First-principles data

| Formula | System | Method | Remark | Shortest C-Al distance from the solute [Å] | Shortest C-Ru distance from the solute [Å] | Shortest C-Ti distance from the solute [Å] | Voronoi atomic volume of segregated C [Å3] |
|---|---|---|---|---|---|---|---|
| C (interstitial) at the (110) RuAl // (0001) Ti coincidence interface | preferred site, one solute per 1.26 nm², interface cell of 10:18 surface cells, relative rotation 5.3°, strain applied to Ti -2.2% and -4.2% | r²SCAN | an idealized interface, with no sites tried inside the Ti | 2.00 | 2.02 | 2.03 | 8.5 |